Calculated properties

Q: What does LAK on r2SCAN geometries give for an O atom (bonded to 1 In, 2 Ga and 1 Zn; 3.29 Å from the defect) at an O vacancy holding one H (charge -1; as H on metal; the missing O was bonded to 1 In, 1 Ga and 1 Zn; nearest metals Ga at 1.8 Å, Zn at 2.1 Å, In at 2.6 Å, Zn at 2.7 Å and Zn at 3.3 Å) in amorphous InGaZnO4 (remark: such values missed their lab check; a learned potential made the glass; it may ionize in a larger cell; metals trap two of the electrons, and in HSE06 such forms are almost never as stable as charge +1; includes a lasting rearrangement of the glass)?
A: The quadrupole coupling C_Q of ¹⁷O is -2.44 MHz.